Q: What does mBEEF give for CaAu$_2$SiGe in Fmm2 (remark: doubtful: it includes the strain energy of another functional's geometry)?
A: The mixing energy relative to CaAu$_2$Ge$_2$ and CaAu$_2$Si$_2$ in the I4/mmm structure is 4.535 meV atom⁻¹.

Task: estimate the r²SCAN+rVV10 result for Al substituting for Si (site 1 of 3) in Mn11Si5 in Pm-3m (1 in 10) (remark: doubtful: the cells may be in different spin or electronic states, so their differences needn't come from the stated change).
Answer: substitution energy -1.8 eV

Q: What does HSE06 give for the (10$\bar{1}$0) face of V$_2$GaC in P6$_3$/mmc (12.6 Å thick)?
A: The near-Fermi-level density of states (DOS, window half-width ≈ 0.2 eV) is 0.477 states/eV per atom.

Q: What does r²SCAN+rVV10 give for a substitutional indium impurity at the tin site in SnZrBr$_6$ in C2/m (on 1 of 4 sublattice sites)?
A: The calculated width of the largest electronic gap close to E$_F$ is 0.910 eV and the calculated energy separation between the highest filled and lowest empty states is 0.239 eV.

Q: What does HISS give for the (010) surface of In2HfSiO7 in Cm (4.4 Å film)?
A: The calculated minimum vertical band gap is 4.481 eV.

Task: estimate the GW (G0W0 from PBE) result for BeHgS$_2$ in Pmn2$_1$.
Answer: calculated energy band gap 1.9 eV

Task: estimate the r2SCAN result for CaIrO$_4$ in P2$_1$/c.
Answer: magnetic moment 0.2 μB per atom

Q: What does r2SCAN give for a neutral nitrogen-site vacancy (next to 1 B) in AlBN$_2$ in P3m1 (36-site supercell)?
A: The max. displacement of host atoms is 0.164 angstrom.